Calculated properties

tetragonal Au<sub>2</sub>CuIn (No. 139), (100) surface, t<sub>film</sub> = 6.3 Å by PBEsol -> mean density of states in a window of roughly ±0.2 eV centred on E<sub>F</sub> 0.331 states/eV per atom
rhombohedral GeSi<sub>6</sub>C (No. 160), (11-20) surface, t<sub>film</sub> = 5.5 Å by LDA (remark: doubtful) -> mean density of states in a window of roughly ±0.2 eV centred on E<sub>F</sub> 0.288 states/eV per atom
trigonal V<sub>4</sub>Cr<sub>2</sub>Mn<sub>3</sub> (No. 164) by WC -> mean density of states in a window of roughly ±0.2 eV centred on E<sub>F</sub> 0.612 states/eV per atom
tetragonal Fe<sub>5</sub>Co<sub>4</sub> (No. 139), (110) surface, t<sub>film</sub> = 17.8 Å by r2SCAN -> mean density of states in a window of roughly ±0.2 eV centred on E<sub>F</sub> 0.515 states/eV per atom, near-E<sub>F</sub> spin polarization -49.81 %, largest local spin magnetic moment μ<sub>spin</sub> 3.075 Bohr magnetons
tetragonal SrSc<sub>4</sub>Ni<sub>5</sub> (No. 123), (110) surface, t<sub>film</sub> = 6.8 Å by r²SCAN+rVV10 -> mean density of states in a window of roughly ±0.2 eV centred on E<sub>F</sub> 0.628 states/eV per atom
tetragonal Ru<sub>2</sub>AlSi (No. 123), (110) surface, t<sub>film</sub> = 8.3 Å by r2SCAN (remark: doubtful) -> mean density of states in a window of roughly ±0.2 eV centred on E<sub>F</sub> 0.537 states/eV per atom
tetragonal Ti<sub>2</sub>Al<sub>3</sub> (No. 83), (110) surface, t<sub>film</sub> = 13.3 Å by HSEsol -> mean density of states in a window of roughly ±0.2 eV centred on E<sub>F</sub> 0.557 states/eV per atom
hexagonal TiCu<sub>2</sub> (No. 191) by mTASK -> mean density of states in a window of roughly ±0.2 eV centred on E<sub>F</sub> 0.568 states/eV per atom, ⟨v<sub>F</sub>⟩ 4.802 10⁵ m/s
tetragonal MgPt<sub>2</sub>Al (No. 139) by r²SCAN+rVV10 -> mean density of states in a window of roughly ±0.2 eV centred on E<sub>F</sub> 0.232 states/eV per atom, ⟨v<sub>F</sub>⟩ 10.23 10⁵ m/s
tetragonal Mg<sub>5</sub>Zn (No. 123), (110) surface, t<sub>film</sub> = 8.9 Å by HSE06 -> mean density of states in a window of roughly ±0.2 eV centred on E<sub>F</sub> 0.323 states/eV per atom
orthorhombic Zr<sub>3</sub>Sn (No. 63), (001) surface, t<sub>film</sub> = 10.3 Å by MGGAC -> mean density of states in a window of roughly ±0.2 eV centred on E<sub>F</sub> 1.096 states/eV per atom
tetragonal Sc<sub>3</sub>Co<sub>2</sub>Pd (No. 123) by r2SCAN -> mean density of states in a window of roughly ±0.2 eV centred on E<sub>F</sub> 0.350 states/eV per atom, near-E<sub>F</sub> spin polarization 50.62 %, largest local spin magnetic moment μ<sub>spin</sub> 1.256 Bohr magnetons
ThIrBi, thin film exposing the (110) face, about 7 Å thick, with lanthanum in place of the outermost thorium by mBEEF -> mean density of states in a window of roughly ±0.2 eV centred on E<sub>F</sub> 0.807 states/eV per atom
orthorhombic TiV<sub>2</sub>Ir (No. 40) by vdW-DF-C09 -> mean density of states in a window of roughly ±0.2 eV centred on E<sub>F</sub> 0.757 states/eV per atom
Ca4ZnAl (P4/mmm) by LDA -> mean density of states in a window of roughly ±0.2 eV centred on E<sub>F</sub> 0.799 states/eV per atom
rhombohedral Cu<sub>6</sub>Al (No. 166), (11-20) surface, t<sub>film</sub> = 6.5 Å by PBEsol (remark: doubtful) -> mean density of states in a window of roughly ±0.2 eV centred on E<sub>F</sub> 0.210 states/eV per atom
hexagonal CaY<sub>3</sub> (No. 187) by TM -> mean density of states in a window of roughly ±0.2 eV centred on E<sub>F</sub> 1.855 states/eV per atom, ⟨v<sub>F</sub>⟩ 1.274 10⁵ m/s
MoCoGe4 (Pmc21), (110) surface, 9.5 Å film by PBEsol -> mean density of states in a window of roughly ±0.2 eV centred on E<sub>F</sub> 0.513 states/eV per atom
PdCuZnAl, thin film exposing the (110) face, about 11 Å thick, with gallium in place of the outermost aluminum by PBEsol (remark: doubtful) -> mean density of states in a window of roughly ±0.2 eV centred on E<sub>F</sub> 0.311 states/eV per atom
tetragonal LaCoPdSb<sub>2</sub> (No. 129), (110) surface, t<sub>film</sub> = 6.8 Å by HSE12s -> mean density of states in a window of roughly ±0.2 eV centred on E<sub>F</sub> 0.517 states/eV per atom
monoclinic Y<sub>6</sub>PSe<sub>3</sub>S<sub>2</sub> (No. 12), (010) surface, t<sub>film</sub> = 17.7 Å by r2SCAN -> mean density of states in a window of roughly ±0.2 eV centred on E<sub>F</sub> 0.421 states/eV per atom
cubic Rh<sub>2</sub>ZnGe (No. 225), (110) surface, t<sub>film</sub> = 6.3 Å by PBEsol -> mean density of states in a window of roughly ±0.2 eV centred on E<sub>F</sub> 0.543 states/eV per atom
HfNbCSn, (10-10) film, about 8 Å thick by LDA -> mean density of states in a window of roughly ±0.2 eV centred on E<sub>F</sub> 0.731 states/eV per atom
tetragonal TaNbCrFe (No. 99), (110) surface, t<sub>film</sub> = 6.5 Å by PBEsol -> mean density of states in a window of roughly ±0.2 eV centred on E<sub>F</sub> 0.926 states/eV per atom, near-E<sub>F</sub> spin polarization -34.64 %, largest local spin magnetic moment μ<sub>spin</sub> 1.429 Bohr magnetons